Simulation summary

With r2SCAN, we obtain for ordered Mg0.75Zn0.25O (Pmmm) (pressure: 4 GPa) a theoretical direct band gap of 4.481 eV.